DFT results

rev-vdW-DF2 predicts that HCHO on the bare ruthenium (0001) surface (molecular adsorbate, areal density 0.99 nm⁻²) has a d_min(C_ads-Ru_surf) of 2.13 Å.